Calculated properties

O-vacancy defect near the HfO2(100) (orthorhombic)/SiO2 (amorphous) interface, 1.8 Å into the orthorhombic HfO2 from interface 1, total charge +1, reaction: H in the O vacancy → the vacancy + H on a nearby anion
functional: HSE06 + transition-state theory with a kT/h prefactor
remark: one path at one site in one model; not checked against measurements
log10 of the forward rate constant (s⁻¹) from the ZPE-corrected barrier at 125 °C: -26.5
log10 of the forward rate constant (s⁻¹) from the ZPE-corrected barrier at 400 °C: -10.1
log10(k_rev/s⁻¹) with zero-point energy correction at 125 °C: 10.4
log10(k_rev/s⁻¹) with zero-point energy correction at 400 °C: 11.6

polar orthorhombic (Pca21) HfO2 with Ti on 6.25% of the cation sites, (111) film at -2% biaxial strain, one quasi-random Hf30Ti2O64 cell, uniform polarization reversal through the tetragonal structure
functional: r2SCAN+rVV10
saddle-point volume per cation site: 32.92 Å^3
theoretical electronic band gap (at the transition state): 3.47 eV

TaAl3 (No. 139), D022 structure, in biaxial tension in (110), equal strains in the plane, free along its normal
functional: DFT (r2SCAN)
remark: past the first instability in r2SCAN
change in volume when biaxially strained by 14%: 26.4 %
change in volume when biaxially strained by 16%: 30.5 %
change in volume when biaxially strained by 18%: 34.7 %
change in volume when biaxially strained by 20%: 38.9 %
change in volume when biaxially strained by 22%: 43.3 %
change in volume when biaxially strained by 24%: 47.7 %

β-Si3N4, vacancy on the N sublattice neighboring a C-on-N substitution, on the N site with 3 Si neighbours at a mean 1.73 Å and the N site with 3 Si neighbours at a mean 1.74 Å, net spin 1 μB at charge -1 and 0 μB at charge -2, in a metastable form at charge -2
functional: HISS
remark: the pair isn't bound at some charges
mass-weighted lattice relaxation ΔQ between the -1 and -2 charge states: 2.55 amu^½ Å
maximum atomic displacement between charge states -1 and -2: 0.36 angstrom

Nb2N (No. 162), Ir-on-Nb substitution, rich limits set by the pure elements or spontaneous vacancies, ignoring other compounds
functional: optB86b-vdW on r2SCAN geometries
remark: not checked against measurements
Ir impurity formation energy in the Nb-rich limit, referenced to bulk Ir: 2.64 eV
Ir impurity formation energy in the N-rich limit, referenced to bulk Ir: 1.07 eV

clean tungsten (110) surface, reaction ZnEt* → Zn* + Et* (further dissociation; following ZnEt2 → ZnEt* + Et*; the grafted Zn is bonded to three W of the surface), 1.13 nm² cell
functional: RPBE//r2SCAN+rVV10
remark: not checked against measurements; the saddle may be that of another motion
activation energy: 0.73 eV
reverse reaction barrier: 0.26 eV

heavily bismuth-doped GaN (P63mc, 6.25% of the nitrogen replaced, 2.7×10²¹ dopant atoms/cm³), periodic array of neutral dopants, at the undoped r2SCAN lattice, no spin-orbit coupling
functional: TASK on r2SCAN geometries
remark: not checked against measurements
theoretical band centre of the Bi p gap band above the VBM: 0.88 eV
theoretical Bi p gap-state band bottom, measured from the valence-band maximum: -0.06 eV
theoretical upper edge of the Bi p gap level relative to the VBM: 1.49 eV
occupancy f of the Bi-p gap level: 100 %
Bi-atom weight of the Bi p gap level: 35 %

interstitial H near the interface of Hf0.5Zr0.5O2/SiO2 on Si(001), 2.3 Å into the amorphous Hf0.5Zr0.5O2 from interface 2, the first interface of SiO2 with Hf0.5Zr0.5O2, bonded to 1 O at charge +1, bonded to 2 Hf at charge -1
functional: DFT (r2SCAN)
remark: one site in one model; one charge is only metastable; the glass itself may hold the carrier; includes a wider rearrangement of the stack; the H stays a proton, with its electrons on the stack's own atoms; not converged with the cell's size; the same calculation in HSE06 missed its lab check
(+1/0) charge transition level above the Si VBM: 1.42 eV

Si2N2O, Si primary knock-on atom (PKA), sinoite structure, axes c < b < a, bonded to 3 N and 1 O, 200-atom cell at 0 K, kicked about 3° off the line of one of its bonds, towards that neighbour, 3° from pointing at a bonded neighbour, 97° from the c axis, on a line that passes 0.1 Å from the O atom 1.6 Å ahead, one trajectory after a recoil of 32.6 eV
functional: HSE06 on r2SCAN geometries
remark: not checked against measurements
excess potential energy ΔE_pot over the pristine lattice at the trajectory's highest-energy snapshot: 25.67 eV

aqueous cleavage of the Si-C bond of SiF3-CH2SiH3 (a cluster model of SiC or SiCO) by OH⁻ with N(CH3)4⁺, 3 further explicit waters, etchant at 1 mol/L, its parts already together, associative path
functional: ωB97M-V/C-PCM//B3LYP-D4
remark: this method missed its lab check
reactant-complex free energy at 25 °C, referenced to the free reactants: 26.4 kJ mol⁻¹
relative Gibbs energy of the intermediate adduct (25 °C, separated reactants taken as zero): -69.1 kJ mol⁻¹
ΔG(TS2) relative to separated reactants at 25 °C, Si–O forms, Si–C breaks and H transfers: 66.8 kJ mol⁻¹
ΔG(separated reactants → product complex) at 25 °C: -158.9 kJ mol⁻¹

*MoF6 → *MoF5 + *F on Mo(321) predosed with fluorine to 10.8 atoms nm⁻², 1.11 nm² cell
functional: r2SCAN+rVV10//rev-vdW-DF2
remark: the same calculation in rev-vdW-DF2 missed its lab check on clean surfaces' barriers; any barrier to entering the layer is left out
E_TS relative to the gas-phase reactant: -1.31 eV

AlSb (F-43m), Sb on Al's site at the Al core of the 30° Shockley partial, Burgers vector 1/6⟨112⟩, line along ⟨110⟩, glide plane (111), core structure: glide set, with its core atoms paired along the line, one defect per 17.5 Å of line
functional: dielectric-dependent r2SCAN hybrid on r2SCAN geometries
remark: the same calculation in r2SCAN missed its lab check in Si; includes the potential of a charged line, which depends on the cell
dislocation binding energy of the defect with charge +1, positive if attractive: 1.15 eV

CuAu-I GaAlAs2, Mn-on-Al substitution, an ordered alloy
functional: DD-RSH-CAM
remark: this method missed its lab check
most positive stable charge state: 0.00 e
minimum stable charge state: -1 e

amorphous HfO2 surface at a coverage of 6.7 F atoms per nm², surface Hf atom (bonded to 2 O and 5 F; 1.9 Å below the adsorbate-free surface's top heavy atom) beside intact adsorbed HfCl4, coverage 0.84 per nm²
functional: r2SCAN ΔSCF on r2SCAN+rVV10 geometries
remark: its lab check passed, but had no case like this; one small patch, and a learned potential made the glass; the surface is metastable, as it has a lower form; a bond of the surface opens; less sure for a transition metal in a compound
Hf 4f7/2 binding energy shift relative to the substrate peak: 1.63 eV
initial-state contribution to the Hf 4f7/2 core-level shift relative to the substrate peak: 1.18 eV
final-state contribution to the Hf 4f7/2 core-level shift relative to the substrate peak: 0.45 eV

HfZrO4 (Pc), N on O's site next to N on O's site, polar orthorhombic phase, Hf and Zr in alternate (001) planes, charge -1, spin 1/2, on the O site with 2 Hf and 1 Zr at a mean 2.11 Å and the O site with 2 Hf and 2 Zr at a mean 2.19 Å, about C1 symmetry, nucleus: Hf with 6 O at 2.04 to 2.25 Å and 1 N at 2.17 Å, 2.17 Å from the atom with the most spin
functional: hybrid DFT (HSE06)
remark: this charge is never the stable one; the isotropic part lacks core polarization
hafnium-177 hyperfine interaction tensor eigenvalue closest to zero: -17.5 MHz
intermediate-magnitude principal value of the ¹⁷⁷Hf hyperfine tensor: -18.5 MHz
hafnium-177 hyperfine interaction tensor eigenvalue farthest from zero: -19.9 MHz

hexagonal GaN, F-on-N substitution neighboring a Be-on-Ga substitution, in its lowest form at each charge
functional: DFT (r2SCAN)
remark: not checked against measurements
lowest principal value of the elastic dipole tensor for q = -1, E_F = E_VBM (positive = expansive): -13.3 eV
median eigenvalue of P_ij for q = -1 and E_F = E_v (positive = lattice expansion): -1.4 eV
highest principal component of the elastic dipole tensor, P_max (charge state -1, Fermi level at the valence band maximum, positive for expansion of the host): 6.6 eV